At the HSE06 hybrid DFT level, an O vacancy with added 2 H near the interface of amorphous SiO2 on amorphous InGaZnO4 (1.6 Å into the amorphous SiO2 from interface 1) (remark: one site in one model; one charge is only metastable; includes a wider rearrangement of the stack; its depth differs with its charge; this method missed its lab check) shows a +2/+1 CTL referenced to the VBM of amorphous InGaZnO4 of 7.01 eV and a +2/0 CTL referenced to the VBM of amorphous InGaZnO4 of 3.56 eV.